Computed values

* diamond (carbon), N on a lattice site complexed with S on a lattice site, charge +1, C3v symmetry: r2SCAN mean N–C distance (defect N to 3 C neighbours) 1.445 angstrom, mean S–C distance (defect S to 3 C neighbours) 1.674 angstrom, net μ_spin 0 μ_B